According to HSE, an indium atom occupying a hafnium lattice site next to a nitrogen atom occupying an oxygen lattice site in monoclinic HfO$_2$ (charge +1, spin 1/2, on the O site with 3 Hf at a mean 2.08 Å, about C1 symmetry, nucleus: O with 3 Hf at 2.05 to 2.11 Å, 2.7 Å from the atom with the most spin) has a p-projected spin magnetization within the atom's PAW sphere of 0.024 electrons.

At the HSE level, Mg on Al's site next to Zn on Al's site in wurtzite AlN [P63mc] (charge 0, spin 1, about Cs symmetry, nucleus: N with 3 Al at 1.86 to 1.89 Å and 1 Zn at 1.93 Å, 3.18 Å from the atom with the most spin, mean of 2 alike) shows a p-projected spin magnetization within the atom's PAW sphere of 0.098 electrons.

According to HSE, F on O's site next to Zn on Al's site in α-Al2O3 [R-3c] (charge +1, spin 1/2, about C1 symmetry, nucleus: O with 4 Al at 1.87 to 2.03 Å, 2.51 Å from the atom with the most spin) has a p-projected spin magnetization within the atom's PAW sphere of 0.104 electrons.

According to HSE, a nickel atom occupying a hafnium lattice site in HfSiO$_4$ [I4$_1$/amd] (charge -1, spin 3/2, about Cs symmetry, nucleus: O with 1 Si at 1.62 Å, 1 Hf at 2.10 Å and 1 Ni at 2.13 Å, 2.13 Å from the atom with the most spin, mean of 2 alike) has a p-projected spin magnetization within the atom's PAW sphere of 0.141 electrons.

According to HSE, a scandium atom occupying a magnesium lattice site next to the magnesium vacancy in MgO (charge 0, spin 1/2, about Cs symmetry, nucleus: O with 6 Mg at 2.08 to 2.14 Å, 2.94 Å from the atom with the most spin, mean of 2 alike) (remark: HSE06, which gave the structure, may spread the hole too far) has a p-projected spin magnetization within the atom's PAW sphere of 0.025 electrons.

According to HSE, Ge on Zr's site next to Nb on Zr's site in monoclinic ZrO2 [P21/c] (charge 0, spin 1/2, about C1 symmetry, nucleus: O with 1 Nb at 2.07 Å and 2 Zr at 2.11 to 2.20 Å, 2.6 Å from the atom with the most spin) (remark: this charge is never the stable one) has a p-projected spin magnetization within the atom's PAW sphere of 0.033 electrons.

According to HSE, an yttrium atom occupying a zirconium lattice site next to the oxygen vacancy in HfZrO$_4$ [Pc] (polar orthorhombic phase, Hf and Zr in alternate (001) planes, charge +2, spin 1/2, on the O site with 1 Hf and 2 Zr at a mean 2.11 Å, about C1 symmetry, nucleus: O with 2 Hf at 2.11 to 2.14 Å, 1 O at 2.30 Å and 1 Y at 2.35 Å, with the most spin) has a p-projected spin magnetization within the atom's PAW sphere of 0.479 electrons.

At the HSE level, a gallium atom occupying a silicon lattice site next to a germanium atom occupying a silicon lattice site in α-quartz SiO$_2$ (charge +1, spin 1, about C1 symmetry, nucleus: O with 2 Si at 1.59 to 1.64 Å, 4.09 Å from the atom with the most spin) shows a p-projected spin magnetization within the atom's PAW sphere of 0.084 electrons.